DFT results

SiGe [P-6m2, No. 187], biaxially strained by -3.6% in the (10-10) plane, cell otherwise fixed
functional: GFN1-xTB (tight binding)
energy relative to the unstrained cell: 37.80 meV/atom
mean in-plane stress, positive in tension: -7.879 GPa

magnesium aluminate spinel, (001) in-plane biaxial strain of -4.5%
functional: PET-OMAD-S+D3(BJ) (machine-learned potential)
energy relative to the unstrained cell: 32.26 meV/atom
mean in-plane stress, positive in tension: -12.59 GPa

MgZnSe₂ (magnesium zinc selenide) [P3m1, No. 156], (0001) in-plane biaxial strain of -1.5%
functional: SevenNet-l3i5 (machine-learned potential)
energy relative to the unstrained cell: 3.101 meV/atom
mean in-plane stress, positive in tension: -1.319 GPa

Al2PAs [P3m1], +3.6% biaxial strain in the (0001) plane
functional: DFT (LDA)
energy relative to the unstrained cell: 29.11 meV/atom
mean in-plane stress, positive in tension: 5.835 GPa

tetragonal strontium carbide, [110] axis strained uniaxially by -2%
functional: DFT (r2SCAN)
energy relative to the unstrained cell: 2.593 meV/atom
uniaxial stress, positive in tension: -2.181 GPa

ScGaN₂ (scandium gallium nitride) [R-3m, No. 166], (0001) in-plane biaxial strain of +1%
functional: DFT-PBE
energy relative to the unstrained cell: 3.123 meV/atom
mean in-plane stress, positive in tension: 4.622 GPa

sodium hexafluoroantimonate [Fm-3m, No. 225], [111] axis strained uniaxially by +1.5%
functional: DFT-PBEsol
energy relative to the unstrained cell: -0.031 meV/atom
uniaxial stress, positive in tension: 0.096 GPa

hcp Mg [P63/mmc], +1.5% biaxial strain in the (0001) plane
functional: PBE+D3
remark: doubtful
energy relative to the unstrained cell: 2.641 meV/atom